Calculated properties

Task: estimate the r2SCAN+rVV10 result for 4H-CdBr2(0001) [4H polytype] grown on orthorhombic Sr2PdO3(001).
Answer: work of separation 0.314 J/m², shortest distance across 3.37 Å and interface dipole 1.03 eV

Q: What does r2SCAN+rVV10 give for cubic ZnSe(110) grown on pyroxene-type BiGaO3(001)?
A: The work of separation is 0.883 J/m², the shortest distance across is 1.97 Å and the interface dipole is 0.510 eV.

Q: What does r2SCAN+rVV10 give for cubic ZrO2(111) grown on α-GaGeTe(0001)?
A: The work of separation is 0.266 J/m², the shortest distance across is 3.33 Å and the interface dipole is 0.0647 eV.

Q: What does r2SCAN+rVV10 give for fluorite-type NiSi2(110) grown on hexagonal ZnO(11-20), fit 3 (remark: this method failed a lab check: work of separation)?
A: The work of separation is 1.42 J/m².

Q: What does r2SCAN+rVV10 give for a Mo(110) coating on N-terminated tungsten carbide-type TaN(10−12)?
A: The work of separation is 3.71 J/m², the work of adhesion (at most twice the metal's surface energy) is 3.71 J/m², the contact angle is 84.2 degrees and the spacing is 1.37 Å.

Q: What does r2SCAN+rVV10 give for tetragonal LaOBr(001) grown on tetragonal Ba2ZrO4(001)?
A: The work of separation is 0.335 J/m², the shortest distance across is 3.38 Å and the interface dipole is 0.246 eV.

Task: estimate the r2SCAN+rVV10 result for rock-salt LiF(100) grown on tetragonal ZnCN2(100).
Answer: work of separation 0.383 J/m², shortest distance across 2.05 Å and interface dipole -0.938 eV

Q: What does r2SCAN+rVV10 give for cubic PbSe(110) grown on chalcopyrite CuInTe2(110)?
A: The work of separation is 0.783 J/m², the shortest distance across is 2.46 Å and the interface dipole is -0.480 eV.

Task: estimate the r2SCAN+rVV10 result for hexagonal WC(11-20) grown on tetragonal TaO2(100).
Answer: work of separation 5.42 J/m², shortest distance across 2.13 Å and contact potential 0.386 eV

Task: estimate the r2SCAN+rVV10 result for Fm-3m SrCl2(111) on R-3m KBiS2(10-14), fit 2.
Answer: work of separation 0.284 J/m², shortest distance across 2.99 Å and interface dipole 0.487 eV

Task: estimate the r2SCAN+rVV10 result for cubic CaS(100) grown on γ-Bi2MoO6(110).
Answer: work of separation 0.666 J/m², shortest distance across 2.28 Å and interface dipole -0.270 eV

Task: estimate the r2SCAN+rVV10 result for F-43m ZnSe(110) on Ibam SiSe2(010).
Answer: work of separation 0.151 J/m², shortest distance across 3.56 Å and interface dipole 0.0835 eV

Task: estimate the r2SCAN+rVV10 result for anti-ThCr2Si2-type Gd2BiO2(001) grown on cubic NaCl(100) (remark: this method failed a lab check: work of separation).
Answer: work of separation 0.374 J/m²

Q: What does r2SCAN+rVV10 give for hexagonal TaS2(0001) grown on B20 PdGa(111)?
A: The work of separation is 1.39 J/m², the shortest distance across is 2.51 Å and the contact potential is 1.49 eV.

Q: What does r2SCAN+rVV10 give for double-layer NbPdTe5 (remark: this method failed a lab check: work of separation)?
A: The work of separation is 0.328 J/m².

Task: estimate the r2SCAN+rVV10 result for cubic Li2Se(110) grown on tetragonal AgAlSe2(101).
Answer: work of separation 0.664 J/m², shortest distance across 2.30 Å and interface dipole -0.935 eV

Task: estimate the r2SCAN+rVV10 result for cubic TbHg(100) grown on hexagonal InN(10-10) (remark: this method failed a lab check: work of separation).
Answer: work of separation 3.13 J/m²

Q: What does r2SCAN+rVV10 give for monoclinic Y2MoO6(010) grown on fluorite ThO2(110)?
A: The work of separation is 1.13 J/m², the shortest distance across is 2.15 Å and the interface dipole is 1.40 eV.

Task: estimate the r2SCAN+rVV10 result for Pm-3m FeCo(110) on P42/mnm GeO2(110) (remark: this method failed a lab check: work of separation).
Answer: work of separation 1.85 J/m²

Task: estimate the r2SCAN+rVV10 result for cubic C(100) grown on orthorhombic Bi2TeO6(010), fit 2.
Answer: work of separation 4.36 J/m² and shortest distance across 1.23 Å

Task: estimate the r2SCAN+rVV10 result for cubic TiN(100) grown on orthorhombic NbB(001).
Answer: work of separation 2.10 J/m², shortest distance across 2.22 Å and contact potential -0.602 eV

Task: estimate the r2SCAN+rVV10 result for cubic SrSe(100) grown on half-Heusler YNiSb(100).
Answer: work of separation 1.45 J/m², shortest distance across 2.65 Å and interface dipole -1.44 eV

Q: What does r2SCAN+rVV10 give for tetragonal W2B(001) grown on tetragonal WO3(001) (remark: this method failed a lab check: work of separation)?
A: The work of separation is 1.87 J/m².

Q: What does r2SCAN+rVV10 give for orthorhombic YGe(001) grown on hexagonal GaN(10-10) (remark: this method failed a lab check: work of separation)?
A: The work of separation is 2.44 J/m².